Calculations on W5Ge3 [P63/mcm] (-0.5% biaxial strain in the (10-10) plane) with SevenNet-0 (machine-learned potential) yield a ΔE vs. the undeformed cell of -0.961 meV per atom and a mean biaxial stress (tension positive) of -0.692 GPa.
With WC, we obtain for indium sodium oxide (InNaO) [No. 123] (+2.4% biaxial strain in (001), no Poisson relaxation) a mean density of states in a window of roughly ±0.2 eV centred on E_F of 0.224 states/eV per atom and a ⟨v_F⟩ of 5.333 10⁵ m/s.
With PET-OMat-S (machine-learned potential), we obtain for Hg6STe5 [No. 8] a softest optical mode frequency at q = 0 (negative if unstable) of 15.46 1/cm.
Calculations on ordered Ga0.4Al0.6As0.2Sb0.8 [No. 44] with DFT-PBE yield a formation energy per atom of -0.19 eV atom⁻¹.
Calculations on CSi3O8 [P3m1] with AM05 yield a V/N of 15.5 Å³/atom.
With rSCAN, we obtain for tin telluride (SnTe2) [No. 205] a mean density of states in a window of roughly ±0.4 eV centred on E_F of 0.443 states/eV per atom.
Calculations on iron magnesium sulfide (FeMg3S8) [No. 148] with PET-OMat-S (machine-learned potential) yield a V/N of 17.4 Å³/atom.
Calculations on a two-dimensional structure of tantalum sulfide (TaS2) with DFT-PBEsol yield a work function Φ of 5.97 eV.
Calculations on tantalum titanium silicide (TaTiSi2) [No. 26] (at the lattice parameters of ZrTiSi2) with DFT-PBE (remark: doubtful) yield a total DOS at the Fermi energy of 0.486 states/eV per atom.
When GaAs (F-43m) is measured, the band gap is 1.42 eV (sphalerite, 298 K). Calculations on gallium arsenide (GaAs) with PW91 yield a theoretical minimum direct energy gap of 0.427 eV.
With DFT-r2SCAN, we obtain for titanium vanadium silicide (TiV4Si3) [No. 140] (+1.2% (001) biaxial strain) a V/N of 13.5 Å³/atom.
With Vashishta (force field), we obtain for β-tridymite SiO2 (uniaxial [0001] strain of +0.8%) a softest optical mode frequency at q = 0 (negative if unstable) of -149.1 1/cm.